First-principles data

According to r2SCAN molecular dynamics, the recoil ejection of Br from the surface of initially bare amorphous HfO2, then modified (added HBr: 0.8 per nm²) (kick along the outward normal to the Br atom, which has 1 Br-Hf bond to the surface and is outermost, 1.19 nm² cell at 0 K, one trajectory after a recoil of 5.534 eV) (remark: the fragment may still share charge with the slab where its flight was stopped; a learned potential made the glass) has a magnetic moment within the Br's atomic spheres (at 14.8 fs) of 0.00 μB, a magnetic moment within the Br's atomic spheres (at 29.8 fs) of 0.00 μB, a magnetic moment within the Br's atomic spheres (at 47.8 fs) of 0.00 μB, a magnetic moment within the Br's atomic spheres (at 65.8 fs) of 0.00 μB, a magnetic moment within the Br's atomic spheres (at 86.8 fs) of 0.00 μB and a magnetic moment within the Br's atomic spheres (at 110.8 fs) of 0.15 μB.